According to HSE06, a complex of an O self-interstitial and an interstitial H atom (O_i–H_i) in monoclinic hafnia (overall spin moment 1 μB when the defect charge is +2, 0 μB when it is +1, metastable arrangement when it is +2) (remark: the pair isn't bound at some charges; the carrier moves to other atoms on the way, and a lower barrier may exist; one charge is only metastable; the host also self-traps holes; such barriers missed their lab check, and real ones can be far lower) has a classical h⁺ capture barrier (CCD curve crossing, q_initial = +1) of 0.21 eV. According to r2SCAN, an O atom (bonded to 3 Ga; 3.43 Å from the defect) at an O vacancy (charge +2; the missing O was bonded to 2 Ga and 2 Zn; nearest metals Ga at 2.0 Å, Zn at 2.4 Å, Ga at 2.8 Å, Zn at 2.9 Å and Zn at 3.3 Å) in amorphous indium gallium zinc oxide with an atomic ratio of In:Ga:Zn = 1:4:1 (remark: not checked against measurements; a learned potential made the glass; without the cell's charged background, about 0.2 eV higher per unit of positive charge; with the core hole its sign may differ) has an initial-state O 1s core-level binding energy shift relative to the O average in the defect-free film of 0.47 eV and a defect-induced initial-state shift in the O 1s binding energy of the same atom of 0.13 eV.